hexagonal AlCCrTi in P$\bar{6}$m2 by PBEsol+DMFT → maximum dynamically screened moment of a d shell in the paramagnetic state 0.447 μB, max. instantaneous d moment 1.987 μB, quasiparticle mass enhancement 1.282
D024 Ni$_{3}$Ti(0001), film thickness 18.5 Å by SevenNet-l3i5 (machine-learned potential) → γ$_{surf}$ 1.75 J m⁻²
orthorhombic AlAs$_{3}$Sc$_{4}$Se$_{3}$ in Pmm2 by DFT (PBEsol) → mean clamped-ion dielectric constant 7.684, n$_{∞}$ (orientational average) 2.772
BaCa4Zn in P4/mmm by PET-OMAD-S (machine-learned potential) → frequency of the lowest Γ-point optical mode (negative values denote imaginary frequencies) 36.44 cm-1